DFT results

Compound, Space group, Theory, Remark, Result
orthorhombic NaNi3O6, Pmm2, r²SCAN+U+rVV10, the magnetic order is undecided, maximum local moment m_max 0.92 μB; spontaneous magnetization 0.00 T; energy advantage of parallel spin alignment over the best alternative arrangement 0.0 meV per magnetic atom
Fe8C, I4/mmm, r2SCAN, -, maximum local moment m_max 3.02 μB; spontaneous magnetization 2.34 T; magnitude of the spin polarization at the Fermi level 17 %; energy advantage of parallel spin alignment over the best alternative arrangement 238.9 meV per magnetic atom